Calculated properties

Task: estimate the r2SCAN result for Cu10InSn [C2/m] (-0.8% biaxial strain in the (010) plane).
Answer: first-shell Sn bond distance (max.) 2.731 angstrom and out-of-plane strain ε_⊥ for the (010) orientation 0.908 %

Q: What does r2SCAN give for the calcium tin telluride Ca2SnTe3 [Immm, #71] (-2% [010] uniaxial strain)?
A: The first-shell Sn bond distance (max.) is 3.214 angstrom and the average transverse strain is 0.220 %.

Q: What does r2SCAN+D3(BJ) give for HfSnS2Se2 [Cm] (-1.5% uniaxial strain along [001])?
A: The first-shell Sn bond distance (max.) is 2.678 angstrom and the average transverse strain is 0.370 %.

Task: estimate the r2SCAN result for herzenbergite (SnS) (2 GPa).
Answer: first-shell Sn bond distance (max.) 2.637 angstrom and volume strain ε_V -6.387 %

Q: What does r2SCAN+rVV10 give for the tin telluride SnTe [Pnma, #62] (1 GPa)?
A: The first-shell Sn bond distance (max.) is 2.981 angstrom and the volume strain ε_V is -3.667 %.

Task: estimate the r2SCAN result for Ca2SnSe2S [Imm2, #44] (under biaxial strain of +0.75% in the (001) plane).
Answer: first-shell Sn bond distance (max.) 3.033 angstrom and out-of-plane strain ε_⊥ for the (001) orientation -0.476 %

Q: What does r2SCAN give for SnSi3 [Cmcm] (-1% biaxial strain in the (001) plane)?
A: The first-shell Sn bond distance (max.) is 2.661 angstrom and the out-of-plane strain ε_⊥ for the (001) orientation is 0.755 %.

Task: estimate the r2SCAN result for Sn2SiGe5 [Cm] (+3% biaxial strain in the (001) plane).
Answer: first-shell Sn bond distance (max.) 2.684 angstrom and out-of-plane strain ε_⊥ for the (001) orientation -1.746 %